Computed values

A C atom (bonded to H and 2 O, and to O of the surface) of intact adsorbed HCOOH on pristine bixbyite-type In$_2$O$_3$(111) (adsorbed at an areal density of 0.56/nm²) was studied in HSE06 ΔSCF on r2SCAN+rVV10 geometries (remark: not checked against measurements; at best metastable, as a reacted form is lower; a bond of the surface opens), where its C 1s core-level shift relative to C bonded to H and 2 O in gas-phase HCOOH equals -2.57 eV.
Phosphorus-site fluorine ($\mathrm{F_{P}}$) in zinc-blende boron monophosphide was studied in DD-RSH-CAM, where its distance between F and its nearest neighbor B in the +2 charge state equals 1.46 Å and its F dopant offset from the lattice site at q = +2 equals 0.50 Å.
A Zn atom (bonded to 4 O; 3.38 Å from the defect) at interstitial H (charge -1; as H on metal; nearest metals Zn at 1.6 Å, In at 1.9 Å, Zn at 2.4 Å, Zn at 3.1 Å and Zn at 3.4 Å) in amorphous In-Zn oxide (In:Zn = 1:3) was studied in LAK on r2SCAN geometries (remark: such values missed their lab check; a learned potential made the glass; usually not the lowest form at this charge; the sign means little, as η is near 1), where its C_Q (e²qQ/h) of ⁶⁷Zn equals 17.5 MHz.
Within harmonic transition-state theory on r2SCAN+rVV10//rev-vdW-DF2, the reaction CH3C(O)2CHC(C)O* → CH3C(O)2CHCO* + C* on Rh(100) (remark: the same calculation in rev-vdW-DF2 missed its lab check on barriers) is found to have a log10 k$_{fwd}$ (s⁻¹) at 200 °C of 4.3, a log10 k$_{fwd}$ (s⁻¹) at 300 °C of 6.0, a log10 k$_{fwd}$ (s⁻¹) at 400 °C of 7.1 and a log10 of the backward rate constant in site⁻¹ s⁻¹ at 300 °C and unit coverages of -5.2.